| crystal | system | method | remark | calculated Sb p gap-level centroid, E − E_VBM [eV] | calculated lower edge of the Sb p gap level relative to the VBM [eV] | calculated top of the Sb p level in the gap, above the valence band edge [eV] | occupancy of the Sb p level in the band gap [%] | Sb site projection of the Sb p impurity level in the gap [%] |
|---|---|---|---|---|---|---|---|---|
| GaN (hexagonal, P63mc) with 2.78% Sb occupancy on the N site (1.2×10²¹ cm⁻³) | neutral dopants arranged periodically, fixed undoped r2SCAN cell, without spin-orbit interaction | LAK on r2SCAN geometries | not checked against measurements | 0.87 | 0.45 | 1.33 | 100 | 38 |